Simulation summary

At the transition-state theory on r2SCAN+rVV10 level, the reaction Ru(EtCp)2 → C14H17Ru* + H* (by C-H scission, on the surface's metal atoms; Ru(EtCp)2 = bis(ethylcyclopentadienyl)ruthenium) at a full inhibitor layer of pivalic acid (bound by tBuCOOH → C5H9O2* + ½ H2; 3.9 per nm²) on clean (100) surface of TiN (1.78 nm² supercell, gas pressure 10 Pa) (remark: not checked against measurements; from a constrained structure, not a true saddle; the reference layer relaxed to a lower form; with estimated vibrations) shows a log10 of the reaction probability per impingement at T = 250 °C of -28.6.

At the transition-state theory on optB88-vdW//r2SCAN+rVV10 level, the reaction Mo(PhEt)2 → C16H19Mo* + H* (by C-H scission; Mo(PhEt)2 = bis(ethylbenzene)molybdenum) at a full inhibitor layer of 3-hexyne (bound by hexyne → C6H9* + ½ H2; 3.3 per nm²) on clean Mo(110) surface (1.54 nm² supercell, gas pressure 10 Pa) (remark: not checked against measurements; a structure isn't fully relaxed; with estimated vibrations) shows a log10 of the reaction probability per impingement at T = 250 °C of -15.8.

According to transition-state theory on r2SCAN+rVV10, the reaction Hf(NO3)4 → HfN4O12* (with its ring open) at a full inhibitor layer of aniline (bound by aniline → C6H6N* + ½ H2; 2.0 per nm²), less one molecule per cell, on bare W(110) (1.48 nm² cell, gas at 10 Pa) (remark: not checked against measurements; an upper limit; with estimated vibrations) has a log10 of the reaction probability per impingement at T = 250 °C of 0.0.